- gas-phase dissociation WO2Me2 → WO2Me + CH3: CCSD(T)//ωB97X-D3(BJ) (remark: not checked against measurements; some of this molecule's thresholds have a large triples correction) bond dissociation energy (BDE) at 0 K 3.51 eV
- dissociation of PdF4 into PdF3 and F in the gas phase: ωB97M-V//ωB97X-D3(BJ) (remark: not checked against measurements) bond dissociation energy (BDE) at 0 K 1.41 eV
- the gas-phase dissociation Ru(O2CH) → Ru + O2CH: ωB97M-V//ωB97X-D3(BJ) (remark: not checked against measurements; an atom's spin-orbit lowering may be too small) bond dissociation energy (BDE) at 0 K 4.02 eV
- gas-phase dissociation iPrOH → OiPr + H, parent molecule: isopropanol: r²SCAN-D4//ωB97X-D3(BJ) (remark: not checked against measurements) bond dissociation energy (BDE) at 0 K 4.22 eV
- the gas-phase dissociation Mg(NMe2)2 → Mg(NMe2) + NMe2: ωB97M-V//ωB97X-D3(BJ) (remark: not checked against measurements) bond dissociation energy (BDE) at 0 K 2.91 eV
- dissociation of FNO into NF and O in the gas phase: B2GP-PLYP-D3(BJ)//ωB97X-D3(BJ) (remark: not checked against measurements) bond dissociation energy (BDE) at 0 K 5.61 eV
- gas-phase dissociation InH(OEt) → In(OEt) + H: r²SCAN-D4//ωB97X-D3(BJ) (remark: not checked against measurements) bond dissociation energy (BDE) at 0 K 1.02 eV
- gas-phase dissociation PMe2(NCO) → PMe(NCO) + CH3: PBE0-D3(BJ)//ωB97X-D3(BJ) (remark: not checked against measurements) bond dissociation energy (BDE) at 0 K 2.93 eV
- gas-phase dissociation YH(OMe)2 → Y(OMe)2 + H: r²SCAN-D4//ωB97X-D3(BJ) (remark: not checked against measurements) bond dissociation energy (BDE) at 0 K 2.80 eV
- reaction CF3COOH(g) → CF3CO(g) + OH(g), parent molecule: trifluoroacetic acid: B2GP-PLYP-D3(BJ)//ωB97X-D3(BJ) (remark: not checked against measurements) bond dissociation energy (BDE) at 0 K 4.58 eV
- dissociation of (CF3)2CO into CF3C(O)CF2 and F in the gas phase, parent molecule: hexafluoroacetone: B2GP-PLYP-D3(BJ)//ωB97X-D3(BJ) (remark: not checked against measurements) bond dissociation energy (BDE) at 0 K 4.72 eV
- dissociation of IrOCl2 into IrOCl and Cl in the gas phase: CCSD(T)//ωB97X-D3(BJ) (remark: not checked against measurements; some of this molecule's thresholds have a large triples correction; spin-contaminated) bond dissociation energy (BDE) at 0 K 2.76 eV
- gas-phase dissociation InCl2(NMe2) → InCl(NMe2) + Cl: CCSD(T)//ωB97X-D3(BJ) (remark: not checked against measurements) bond dissociation energy (BDE) at 0 K 3.75 eV
- dissociation of NbCl5(OH2) into NbCl4(OH2) and Cl in the gas phase: ωB97M-V//ωB97X-D3(BJ) (remark: not checked against measurements) bond dissociation energy (BDE) at 0 K 2.71 eV
- gas-phase dissociation Hf(NMe2)(OMe) → Hf(NMe2) + OCH3: PBE0-D3(BJ)//ωB97X-D3(BJ) (remark: not checked against measurements) bond dissociation energy (BDE) at 0 K 4.96 eV
- the gas-phase dissociation SOI2 → SOI + I: ωB97M-V//ωB97X-D3(BJ) (remark: not checked against measurements) bond dissociation energy (BDE) at 0 K 0.90 eV
- reaction Al(CF3)2(g) → Al(CF3)(g) + CF3(g): CCSD(T)//ωB97X-D3(BJ) (remark: not checked against measurements) bond dissociation energy (BDE) at 0 K 1.56 eV
- gas-phase dissociation BH3(py) → BH3 + pyridine, py: pyridine: CCSD(T)//ωB97X-D3(BJ) (remark: not checked against measurements) bond dissociation energy (BDE) at 0 K 1.36 eV
- gas-phase dissociation Ru(PhEt)(cod) → Ru(cod) + PhEt, PhEt: ethylbenzene, cod: 1,5-cyclooctadiene: PBE0-D3(BJ)//ωB97X-D3(BJ) (remark: not checked against measurements) bond dissociation energy (BDE) at 0 K 2.51 eV
- reaction HC3N(g) → NCC(g) + CH(g), parent molecule: cyanoacetylene: B2GP-PLYP-D3(BJ)//ωB97X-D3(BJ) (remark: not checked against measurements) bond dissociation energy (BDE) at 0 K 9.36 eV
- gas-phase dissociation SiH2(NMe2)2 → SiH(NMe2)2 + H: ωB97M-V//ωB97X-D3(BJ) (remark: not checked against measurements) bond dissociation energy (BDE) at 0 K 3.96 eV
- dissociation of AlF2I into AlFI and F in the gas phase: PBE0-D3(BJ)//ωB97X-D3(BJ) (remark: not checked against measurements) bond dissociation energy (BDE) at 0 K 6.27 eV
- the gas-phase dissociation Si(SiH3)F3 → Si(SiH3)F2 + F: r²SCAN-D4//ωB97X-D3(BJ) (remark: not checked against measurements) bond dissociation energy (BDE) at 0 K 6.68 eV
- gas-phase dissociation ZnEt(NHtBu) → Zn(NHtBu) + C2H5: r²SCAN-D4//ωB97X-D3(BJ) (remark: not checked against measurements) bond dissociation energy (BDE) at 0 K 2.73 eV